Computed values

orthorhombic Ir$_2$YB$_2$ (Fddd, No. 70) by r2SCAN (remark: has imaginary modes; without LO-TO splitting) → top zone-centre optical mode 837 1/cm
orthorhombic CaCl$_2$O$_4$ (Ccce, No. 68) by r²SCAN+rVV10 (remark: without LO-TO splitting) → top zone-centre optical mode 854 1/cm
trigonal SrHfP$_2$O$_8$ (P$\bar{3}$, No. 147) by r2SCAN (remark: has imaginary modes; without LO-TO splitting) → top zone-centre optical mode 1214 1/cm
CrTiTaO6 (P42nm) by r²SCAN+U (remark: without LO-TO splitting) → top zone-centre optical mode 845 1/cm